When PbS3Zr in Pnma, #62 (temperature: 600, bands: hse06, carriers: electrons, doping: 19) is calculated with perturbation theory (r2SCAN), the electronic permittivity, as AMSET was given it is 10.8. When Au3BiLa3Sb3 in C2, #5 is calculated with perturbation theory (r2SCAN), the electronic permittivity, as AMSET was given it is 24.1. When Ga2In2Te9Tl2 in P-4, #81 (temperature: 600, bands: hse06, carriers: electrons, doping: 19) is calculated with perturbation theory (r2SCAN), the electronic permittivity, as AMSET was given it is 11.8. We ran perturbation theory (r2SCAN) on SSb2Te2 in R3m, #160 (temperature: 300, bands: hse06, carriers: holes, doping: 19) and found that its electronic permittivity, as AMSET was given it is 28.0. When Ag2AuP6Sn5 in Cm, #8 is calculated with perturbation theory (r2SCAN), the electronic permittivity, as AMSET was given it is 17.2. When Au3BiSb3Y3 in R3c, #161 (temperature: 300, bands: hse06, carriers: holes, doping: 19) is calculated with perturbation theory (r2SCAN), the electronic permittivity, as AMSET was given it is 24.1. When BeCdGe2P4 in I-4, #82 is calculated with perturbation theory (r2SCAN), the electronic permittivity, as AMSET was given it is 10.4. We ran perturbation theory (r2SCAN) on GeHfIrLi2RhSiTi in R3m, #160 (temperature: 900, bands: hse06, carriers: holes, doping: 19) and found that its electronic permittivity, as AMSET was given it is 16.7. When BaBiCdNa in F-43m, #216 (temperature: 300, bands: hse06, carriers: holes, doping: 19) is calculated with perturbation theory (r2SCAN), the electronic permittivity, as AMSET was given it is 27.4. When Ca3Al2Sb4 in Pnnm (temperature: 900, bands: hse06, carriers: holes, doping: 19) is calculated with perturbation theory (r2SCAN), the electronic permittivity, as AMSET was given it is 10.5. When Au3LuO6 in C2/m, #12 (temperature: 900, bands: hse06, carriers: electrons, doping: 19) is calculated with perturbation theory (r2SCAN), the electronic permittivity, as AMSET was given it is 6.4. We ran perturbation theory (r2SCAN) on Mg3Sb2 in P-3m1 and found that its electronic permittivity, as AMSET was given it is 11.3.